DFT results

Task: estimate the RPA@r2SCAN result for ScHfN$_2$ in R-3m, #166.
Answer: formation energy -2.0 eV atom⁻¹

Task: estimate the hybrid DFT (HSE06) result for GaAl$_3$BP$_5$ in R3m, #160 (on the lattice of GaAl3BAs5).
Answer: calculated minimum direct energy gap 1.353 eV

Q: What does hybrid DFT (HSE06) give for Al$_2$Ir in Pmmm, #47?
A: The V/N is 14 Å³ per atom.

Q: What does DFT (r2SCAN) give for WTiSiGe3 in C2?
A: The V/N is 15 Å³ per atom.

Q: What does DFT (r2SCAN) give for Ti2PdCu in P4/mmm?
A: The density is 7.386 g cm⁻³, the mean nearest-neighbor separation is 2.669 Å, the unit-cell edge length a is 3.149 Å, the c-axis lattice parameter is 6.023 Å and the average Ti-site bond length (8 nearest neighbors) is 2.689 Å.

Q: What does DFT (PBEsol) give for BaMg2AgZn in I4mm?
A: The V/N is 25 Å³ per atom.

Task: estimate the DFT (PBEsol) result for TlInZnSiTe$_4$ in I222, #23 (+1.5% uniaxial strain along [100]).
Answer: V/N 29 Å³ per atom

Q: What does DFT (PBEsol) give for B$_7$P$_2$As$_3$Sb$_2$ in R3m, #160 (+1.2% biaxial strain in the (11-20) plane)?
A: The V/N is 14 Å³ per atom.

Task: estimate the DFT (r2SCAN) result for AgCuIn$_2$Se$_4$ in I-4, #82 (at 4 GPa).
Answer: unit-cell edge length a 5.819 Å, c-axis lattice parameter 11.67 Å, density 6.026 g cm⁻³ and mean nearest-neighbor separation 2.448 Å

Q: What does GW (G0W0 from HSE06) give for hexagonal GaS (+2.4% shear strain between [1-100] and [0001])?
A: The calculated VBM–CBM gap is 3.0 eV.
When unstrained GaS (P63/mmc) is measured, the band gap is 2.53 eV.

Task: estimate the DFT (r2SCAN) result for Sc$_2$PN in P4/mmm, #123 (at 1.5 GPa).
Answer: calculated VBM–CBM gap 0.0 eV

Task: estimate the PET-OMAD-S (machine-learned potential) result for HfNbWAl9 in Fmm2 (remark: without LO-TO splitting).
Answer: highest-frequency Γ mode without LO–TO splitting 370 cm-1